DFT results

clean TiN(100) surface, reaction [C6H6N]* + GaMe3 → Me* + [C6H6N]GaMe2 (GaMe3 = trimethylgallium) at a full inhibitor layer of aniline (bound by aniline → C6H6N* + ½ H2; 4.5 per nm²), 1.78 nm² cell, gas at 10 Pa
functional: transition-state theory on r²SCAN+rVV10
remark: not checked against measurements; a higher saddle may lie on the way; from a constrained structure, not a true saddle; with estimated vibrations
log10 of the net rate per site in s⁻¹, ignoring competing reactions (150 °C): -24.9
log10 of the net rate per site in s⁻¹, ignoring competing reactions (250 °C): -20.5
log10 of the net rate per site in s⁻¹, ignoring competing reactions (350 °C): -17.5